Simulation summary

Task: estimate the r²SCAN result for off-center Cl on Al's site in ReAl6 in Cmcm, #63 (Wyckoff position 8e (Al)) (remark: not checked against measurements; a lower pair with a displaced host atom isn't counted).
Answer: relative formation energy of Cl (most stable site = 0) under extreme Al-rich conditions, at which a native defect forms at no energy cost 1.61 eV, relative formation energy of Cl (most stable site = 0) under extreme Re-rich conditions, at which a native defect forms at no energy cost 0.50 eV and formation energy above that of the most favorable Cl site, for chemical potentials at the middle of their allowed range 0.72 eV